Computed values

formula & space group & method & density of states at the Fermi energy including spin-orbit interaction [per eV per atom] \\
\hline
AgSnTe3 & C2/m & r2SCAN+rVV10 & 0.15 \\
InPt7Ca2P3 & I-4m2 & DFT-r2SCAN & 0.30 \\